* α-cristobalite SiO₂(101) with 4.9 Q³ silanols/nm², Hf atom (in a molecule with no bond to the surface; bonded to 2 Cl and 10 C) of intact adsorbed HfCp2Cl2, at a coverage of 0.61/nm²: PBEsol ΔSCF on r2SCAN+rVV10 geometries (remark: its lab check passed, but had no case like this; its calibration, in a metal, may not carry over; less sure for a transition metal in a compound) Hf 4f7/2 BE (vs. E_vac of the adsorbate-free surface, one-point calibration to experiment) 22.00 eV
* F-terminated m-HfO₂(1̄11) (18.3 F nm⁻²), surface Hf atom (bonded to 4 F and 4 O; 2.2 Å below the adsorbate-free surface's top heavy atom) beside intact adsorbed trisilylamine, at a coverage of 0.76/nm²: r2SCAN ΔSCF on r2SCAN+rVV10 geometries (remark: its lab check passed, but had no case like this; the surface is metastable, as it has a lower form; its calibration, in a metal, may not carry over; a bond of the surface opens; less sure for a transition metal in a compound) Hf 4f7/2 BE (vs. E_vac of the adsorbate-free surface, one-point calibration to experiment) 24.80 eV
* amorphous Si2N2O with 1.7 NH2, 3.4 OH and 3.4 NH per nm², Hf atom (bonded to 4 N, and to O of the surface) of intact adsorbed Hf(NMe2)4, coverage 0.85 per nm²: HSE06 ΔSCF on r2SCAN+rVV10 geometries (remark: its lab check passed, but had no case like this; one small patch, and a learned potential made the glass; the surface is metastable, as it has a lower form; its calibration, in a metal, may not carry over; less sure for a transition metal in a compound) Hf 4f7/2 BE (vs. E_vac of the adsorbate-free surface, one-point calibration to experiment) 20.28 eV
* bare (0001)-oriented ruthenium surface, Hf atom (bonded to 4 O, and to Ru of the surface) of intact adsorbed Hf(OEt)4, at a coverage of 0.63/nm²: RPBE ΔSCF on r2SCAN+rVV10 geometries (remark: its lab check passed, but had no case like this; its calibration, in a metal, may not carry over; less sure for a transition metal in a compound) BE(Hf 4f7/2) relative to the Fermi edge with single-line experimental calibration 15.13 eV
* fluorinated α-Al₂O₃(11̄02), F(terminal) 8.2 nm⁻² and F(bridging) 8.2 nm⁻², Hf atom (in Cl3Hf; bonded to 3 Cl, and to 2 F of the surface) of reacted HfCl4 (split into Cl3Hf (on F) and Cl (on Al)), at a coverage of 0.82/nm²: HSE06 ΔSCF on r2SCAN+rVV10 geometries (remark: its lab check passed, but had no case like this; the surface is metastable, as it has a lower form; its calibration, in a metal, may not carry over; other products may be lower; less sure for a transition metal in a compound) Hf 4f7/2 BE (vs. E_vac of the adsorbate-free surface, one-point calibration to experiment) 26.33 eV
* hydroxylated monoclinic ZrO2(-111), with 4.5 bridging OH per nm², Hf atom (in C6H17HfN2O; bonded to 2 N and O, and to 2 O of the surface) of the adsorbed product of the step O-Hf(NEtMe)3* + H2O → O-Hf(NEtMe)2(OH)* + HNEtMe (earlier: Hf(NEtMe)4 binds at O-H and loses NEtMe as HNEtMe), coverage 0.75 per nm²: PBEsol ΔSCF on r2SCAN+rVV10 geometries (remark: its lab check passed, but had no case like this; its calibration, in a metal, may not carry over; the product may have lower forms; less sure for a transition metal in a compound) Hf 4f7/2 BE (vs. E_vac of the adsorbate-free surface, one-point calibration to experiment) 20.04 eV
* Ge(100)-(2×1), with one OH and one H on each dimer, and every OH on the same side of the row, Hf atom (in Cl3Hf; bonded to 3 Cl, and to 2 O of the surface) of reacted HfCl4 (split into Cl3HHfO (with OH from the slab, on O) and Cl (on Ge)), coverage 0.78 per nm²: r2SCAN ΔSCF on r2SCAN+rVV10 geometries (remark: its lab check passed, but had no case like this; its calibration, in a metal, may not carry over; other products may be lower; less sure, as electrons probably drifted into a level that the hole pulls down; less sure for a transition metal in a compound) Hf 4f7/2 BE (vs. E_vac of the adsorbate-free surface, one-point calibration to experiment) 21.74 eV
* Si0.5Ge0.5(100)-(2×1), with one Cl on each dimer atom, Hf atom (in C8H24HfN4; bonded to 4 N, and to Cl of the surface) of reacted Hf(NMe2)4 (turned into C8H24ClHfN4 (with Cl from the slab, on Si)), coverage 0.82 per nm²: PBEsol ΔSCF on r2SCAN+rVV10 geometries (remark: its lab check passed, but had no case like this; one random arrangement of the alloy; its calibration, in a metal, may not carry over; other products may be lower; less sure for a transition metal in a compound) Hf 4f7/2 BE (vs. E_vac of the adsorbate-free surface, one-point calibration to experiment) 20.36 eV